Simulation summary

HSE run on K3AgZr2Se6 [C2/m, no. 12] finished: theoretical smallest direct gap = 2.03 eV, theoretical Eg^SOC = 1.96 eV
r²SCAN run on Sr2Pd3Sb2 [C2/m] finished: Pd 4d orbital occupancy per atom = 9.5, EF-referenced center of mass of the occupied Pd 4d partial DOS = -2.95 eV, Sb 5s orbital occupancy per atom = 1.7, EF-referenced center of mass of the occupied Sb 5s partial DOS = -9.83 eV, Sb 5p orbital occupancy per atom = 3.9, EF-referenced center of mass of the occupied Sb 5p partial DOS = -3.23 eV
r2SCAN+U run on InUBr5 [C2/c, no. 15] finished: hole effective mass along b = 1.5 m_e, effective mass of holes in a direction inclined at 5° to [101] = 1.7 m_e, effective mass of holes in a direction inclined at 12° to [10−1] = 7.3 m_e
HSE run on C13H9ClF5N [Pc] finished: theoretical VBM–CBM gap = 5.30 eV
r²SCAN run on Cu6InO8Cl [Fm-3m, no. 225] finished: Cl 3p orbital occupancy per atom = 5.7, EF-referenced center of mass of the occupied Cl 3p partial DOS = -2.50 eV, O 2p orbital occupancy per atom = 5.0, EF-referenced center of mass of the occupied O 2p partial DOS = -4.32 eV
r2SCAN+U run on Na4Cu(P3O9)2·4H2O [P-1, no. 2] finished: copper electric field gradient (Vzz) = -22.0 ×10²¹ V/m², η of the EFG at Cu = 0.46, absolute value of eQV_zz/h at the copper nucleus = 117 MHz, highest nuclear quadrupole resonance frequency of copper = 60.7 MHz
r2SCAN+rVV10 run on C44H28LiN4 [P-1, no. 2] finished: C 2p orbital occupancy per atom = 2.8, normalized first moment of the occupied C 2p projected density of states about the VBM = -5.02 eV, N 2p orbital occupancy per atom = 3.6, normalized first moment of the occupied N 2p projected density of states about the VBM = -3.56 eV, H 1s orbital occupancy per atom = 0.7, normalized first moment of the occupied H 1s projected density of states about the VBM = -6.33 eV
r²SCAN run on Y2NiRhB2N2 [P-4m2, no. 115] finished: product of resistivity and electron mean free path along the least favourable axis = 15.1 ×10⁻¹⁶ Ω m²
r²SCAN run on EuGdRuH6 [F-43m, no. 216] finished: formation energy from the elements = -0.61 eV per atom
r²SCAN run on Sc8P4S3 [C2/m, no. 12] finished: unscreened free-carrier plasma energy ħω_p = 3.04 eV, minimum unscreened plasma energy over polarizations = 2.90 eV, lowest plasmon energy = 18.14 eV, solar absorptance of an opaque sample = 56 %, daylight transmittance of a 10 nm film = 53 %, width of the hyperbolic frequency range = 0.00 eV
r2SCAN+rVV10 run on C17H16OS [P-1, no. 2] finished: S 3p orbital occupancy per atom = 4.1, normalized first moment of the occupied S 3p projected density of states about the VBM = -2.05 eV
r²SCAN run on LiPaAsO [P4/nmm, no. 129] finished: DOS at EF = 0.30 per eV per atom